Q: What does r2SCAN give for Mo substituting for Ni at the (011) twin boundary in MnP-type NiSi (most stable site, one solute atom per 0.66 nm²)?
A: The distance between the molybdenum solute and its closest silicon neighbor is 2.33 Å, the distance between the molybdenum solute and its closest nickel neighbor is 2.71 Å, the net Bader charge of the Mo solute is 0.14 e and the volume of the Voronoi polyhedron around the Mo solute is 12.8 Å3.